Computed values

Nb2 cluster adsorbed on monolayer WS2 (energetically preferred 3D or upright adsorption geometry) was studied in r2SCAN+rVV10, where its shortest Nb-Nb bond length in the cluster equals 2.04 Å, its closest contact with a surface S atom equals 2.55 Å, its net Bader charge of the cluster equals 0.61 e, its sum of the Hirshfeld spin moments of the cluster atoms equals 2.1 μB and its E_adh, frozen free-cluster reference (positive = bound) equals 1.51 eV.